Simulation summary

- rutile MnF2: r2SCAN meta-GGA density 3.96 g/cm³, energy above competing phases -160 meV/atom, cohesive energy 4.55 eV/atom; vs experimental value: density = 3.93 g/cm³ (tetragonal), cohesive energy = 4.44 eV per atom (heats of formation)
- La3Pd3Bi4 [I-43d, No. 220]: DFT (PBE) density 9.66 g/cm³, energy above competing phases 23 meV/atom, cohesive energy 4.26 eV/atom, states at Fermi level 0.77 per eV per atom
- Mo3Co2Be18 [Fd-3m, No. 227]: r2SCAN meta-GGA density 4.37 g/cm³, cohesive energy 4.18 eV/atom, states at Fermi level 0.534 per eV per atom
- P2Se2S [Cmc21, No. 36]: vdW-DF3-opt2 density 3.41 g/cm³
- Y2Co3 [Cmce, No. 64]: DFT (PBE) density 6.69 g/cm³, energy above competing phases -6 meV/atom, cohesive energy 4.89 eV/atom, states at Fermi level 0.83 per eV per atom
- TiOF2 [I41, No. 80]: r2SCAN meta-GGA density 2.27 g/cm³, energy above competing phases 135 meV/atom, cohesive energy 5.75 eV/atom; vs experimental value: TiOF2 (cubic, Pm-3m): density = 3.09 g/cm³ (X-ray diffraction)
- cubic WO3: r2SCAN meta-GGA density 7.02 g/cm³, energy above competing phases 40 meV/atom; vs experimental value: WO3 (monoclinic, P21/c): density = 7.2 g/cm³
- CrRh6ZnC [F-43m, No. 216]: DFT (PBE) density 10.37 g/cm³, energy above competing phases 54 meV/atom, cohesive energy 5.36 eV/atom, states at Fermi level 0.83 per eV per atom
- GeP [I4mm]: r²SCAN+D4 density 4.84 g/cm³, energy above competing phases 121 meV/atom, states at Fermi level 0.27 per eV per atom; vs experimental value: GeP (tetragonal high-pressure phase (distorted NaCl), quenched, I4mm): density = 4.9 g/cm³ (X-ray density)
- PbMn19O20 [I4/m]: r²SCAN+U density 5.75 g/cm³, energy above competing phases 48 meV/atom
- NaMn2HO2 [Cmc21, No. 36]: r2SCAN meta-GGA density 3.48 g/cm³, cohesive energy 3.95 eV/atom
- Tl4SnTe3 [R-3m, No. 166]: r²SCAN+rVV10 density 7.88 g/cm³, energy above competing phases 42 meV/atom, cohesive energy 2.84 eV/atom, states at Fermi level 0.02 per eV per atom; vs experimental value: Tl4SnTe3 (tetragonal, I4/mcm): density = 8.6 g/cm³ (directly measured)